Computed values

Calculations on monoclinic Ge₆SSe₄Te in #8 with HSE06 hybrid DFT yield a volume of 23.7 Å³/atom.
With HSE06 hybrid DFT, we obtain for orthorhombic manganese gallium silicide MnGaSi in #62 an energy of formation of 0.32 eV/atom.
Calculations on Ti4CrMoPt2 in P4/mmm (on the lattice of Ti4CrMoCo2) with r2SCAN meta-GGA yield a Poisson's ratio (Hill average) of 0.367, a longitudinal speed of sound in a polycrystal of 5.613 km/s, a transverse speed of sound in a polycrystal of 2.571 km/s and an elastic Debye temperature of 355.1 K.
Calculations on CrSe in P63/mmc with vdW-DF-cx yield an energy of formation of -0.25 eV/atom.
Calculations on hexagonal barium silver silicide BaAg₂Si in #194 with LDA (VWN) yield a density of states within about 0.2 eV of the Fermi level of 0.432 states/eV per atom.
With HSE06 hybrid DFT, we obtain for tetragonal Zr-Ni-Al compound ZrNi₂Al₅ in #139 a volume of 14.5 Å³/atom.
Calculations on orthorhombic calcium tin sulfide CaSnS₂ in #74 with r2SCANh (remark: doubtful: it includes the strain energy of another functional's geometry) yield an energy relative to the P4/mmm order of 22.34 meV/atom.
With PBEsol+DMFT, we obtain for orthorhombic Mn-Fe compound MnFe₅ in #38 a largest lasting moment of a d shell in the paramagnet of 0.336 μB, a largest instantaneous moment of a d shell of 2.053 μB and a mass enhancement of the quasiparticles of 1.513.